DFT results

- C11H15N3O2 [C2/c]: r2SCAN+rVV10 mean Bader charge (C) 0.50 e, mean Bader charge (H) 0.05 e, mean Bader charge (O) -1.21 e, mean Bader charge (N) -1.29 e
- Rh4InTe8 [F-43m]: r2SCAN+rVV10 mean Bader charge (In) 0.68 e, mean Bader charge (Rh) -0.16 e, mean Bader charge (Te) -0.01 e
- PtY2As2 [P6_3mc]: r²SCAN mean Bader charge (Y) 1.83 e, mean Bader charge (Pt) -1.17 e, mean Bader charge (As) -1.25 e
- Sc3Ni2Ge4 [C2/m]: r²SCAN mean Bader charge (Sc) 1.54 e, mean Bader charge (Ni) -0.48 e, mean Bader charge (Ge) -0.92 e
- IrCo5Cr2 [Amm2]: r²SCAN mean Bader charge (Cr) 0.82 e, mean Bader charge (Co) -0.11 e, mean Bader charge (Ir) -1.09 e
- NbTaSe4 [P-6m2]: r2SCAN+rVV10 mean Bader charge (Ta) 1.65 e, mean Bader charge (Nb) 1.53 e, mean Bader charge (Se) -0.79 e
- Al7Fe5La [Imm2]: r²SCAN mean Bader charge (La) 1.25 e, mean Bader charge (Fe) -1.03 e, mean Bader charge (Al) 0.56 e
- K2TlYO4 [P2/m]: r²SCAN mean Bader charge (K) 0.82 e, mean Bader charge (Tl) 1.47 e, mean Bader charge (Y) 2.20 e, mean Bader charge (O) -1.32 e